Computed values

Task: estimate the r2SCAN+rVV10 result for PaCuRbTe₄ in P2₁/m.
Answer: computed Eg 0.00 eV

Q: What does r2SCAN give for IrNiV₆ in Pm-3?
A: The unscreened plasma energy of the conduction electrons is 2.85 eV, the lowest plasmon energy is 11.39 eV, the Q_LSP (−ε′/ε″) at 633 nm is 0.27, the solar absorptance at zero transmittance is 33 %, the visible light transmittance of a 10 nm film is 13 % and the mean imaginary dielectric constant ε₂ due to interband transitions at wavelengths of 800 to 2500 nm is 70.

Q: What does r2SCAN+rVV10 give for ZnTl₂SiTe₄ in I-42m?
A: The ΔEf is -0.34 eV per atom.

Task: estimate the r2SCAN result for SnZnMg₂ in P4/mmm.
Answer: N(EF) including spin-orbit coupling 0.31 per eV per atom

Task: estimate the r2SCAN result for Ga₇IrLa₂ in P-4m2.
Answer: real part of the relative permittivity at 633 nm -5.2 and imaginary permittivity ε″ at 633 nm 36

Task: estimate the r2SCAN result for Zn₅Cu₂ in C2/c.
Answer: spectral width of the indefinite-permittivity range 0.00 eV and mean imaginary dielectric constant ε₂ due to interband transitions at wavelengths of 800 to 2500 nm 9.3

Task: estimate the r2SCAN result for V₃ScB₈ in P6/mmm.
Answer: per-atom electron population of the occupied Sc(3d) states 2.0, occupied Sc 3d band center relative to the Fermi level -2.97 eV, per-atom electron population of the occupied V(3d) states 3.9, occupied V 3d band center relative to the Fermi level -3.31 eV, per-atom electron population of the occupied B(2p) states 2.6 and occupied B 2p band center relative to the Fermi level -5.67 eV

Task: estimate the r2SCAN+rVV10 result for InAlSb2 in R3m.
Answer: electron effective mass in the ab plane 0.15 mₑ and electron mass parallel to the c-axis 0.15 mₑ